{"formula": "polar o-phase (Pca21) ZrO2 (001) film with 6 layers of metal ions and vacuum on both sides", "case": "polar axis c, with 1 × (O replaced by N on the positive face and O replaced by F on the negative face) per 27 Å² cell", "xc": "HSE06 on r²SCAN+rVV10 geometries", "remark": "not checked against measurements", "surface energy (mean of both faces, relative to the crystal and free HF and NH3 and H2O at 0 K) [J m-2]": 2.02, "energy relative to the bulk monoclinic (P21/c) phase and free HF and NH3 and H2O at 0 K [meV per cation]": 623.9, "energy of the uncleaved crystal above the bulk monoclinic phase (space group P21/c) [meV per cation]": 62.7, "vacuum level difference between the polar faces (positive minus negative) [eV]": 0.63}